Calculations on the (110) face of InGaAsSb (P2221, No. 17) (thickness t = 17.3 Å) with PBEsol+D3(BJ) yield an EA of 4.13 eV.

With DFT-LDA, we obtain for the neutral V_S defect (site 2 of 4) in AgPS4 (P-1, No. 2) (36 atoms per supercell) (remark: doubtful) a total spin magnetic moment of the cell of 0.000 μB.

With r2SCAN meta-GGA, we obtain for Lu substituting for Hf in Hf2Si (I4/mcm) (1 in 16) a substitution energy of 0.69 eV.

Calculations on the (11-20) face of Cr4GeC2As (P-6m2, No. 187) (thickness t = 4.4 Å) with r2SCAN meta-GGA (remark: doubtful) yield a WF of 4.48 eV.

With r2SCAN+D3(BJ), we obtain for the Mn_Sb defect (6-fold site) in YSb4Te7 (P-3m1, No. 164) (site fraction 1/12) (remark: doubtful: it includes the strain energy of another functional's geometry) a substitution energy of -1.39 eV.

With HISS+SOC, we obtain for the (100) surface of YCoSn (Pnma) (3.6 Å film) a computed E_gap of 0.56 eV.

Calculations on Cs2Ti2TeSe3 (P1, No. 1) with r2SCAN meta-GGA yield a computed E_gap of 0.87 eV.

Calculations on In2Sn7 (P-31m, No. 162) with DFT (PBEsol) yield a lattice constant a of 5.688 Å, a cell parameter along the c axis of 8.492 Å, a ρ of 7.401 g/cc, a mean nearest-neighbour distance of 3.276 Å and a minimum nearest-neighbour distance of 3.271 Å.

With mBEEF, we obtain for the La_Gd defect in Gd2Ti2O7 (Fd-3m, No. 227) (site fraction 1/8) a total spin magnetic moment of the cell of 49.01 μB and a largest on-site spin moment of 6.818 μB.

Calculations on the neutral V_Au defect in Y3AuAl3Si2 (P31m, No. 157) (54 atoms per supercell) with rev-vdW-DF2 yield a DOS within ~0.4 eV of EF of 0.426 states/eV per atom.

With DFT (PBEsol), we obtain for Ba2IrCuO6 (I4/m, No. 87) (remark: not the ground state; doubtful: two programs disagree under PBEsol) a DOS within ~0.4 eV of EF of 0.561 states/eV per atom and a spin polarisation near the Fermi level of 19.80 %.

With MACE-MPA-0 (machine-learned potential), we obtain for the Ti_Nb defect (next to 2 As and 4 P) in TaNbAsP (P1, No. 1) (site fraction 1/12) a substitution energy of -0.37 eV.

With GAM, we obtain for the C_N defect (site 1 of 4) in GaAl4BN6 (P3, No. 143) (site fraction 1/18) a total spin magnetic moment of the cell of 1 μB and a largest on-site spin moment of 0.322 μB.

Calculations on a nanosheet of SrMgBiI (R-3m, No. 166) (2-layer stack) with HLE17 yield an ionisation energy of 6.12 eV.

With DFT (PBEsol), we obtain for GaSi2P (I-42d, No. 122) an elastic constant C44 of 67.79 GPa, a Poisson's ratio (Hill) of 0.228, a Vickers hardness (empirical model) of 8.376 GPa, a longitudinal acoustic velocity (polycrystalline average) of 6.933 km s⁻¹, a transverse elastic wave velocity in the polycrystal of 4.115 km s⁻¹ and a Debye temperature ΘD from the average sound velocity of 500.8 K.

Calculations on KIn2ClBr2 (I4/mmm, No. 139) with PET-MAD-S 1.6 (machine-learned potential) (remark: without LO-TO splitting) yield a highest Γ-point phonon frequency of 130 cm-1.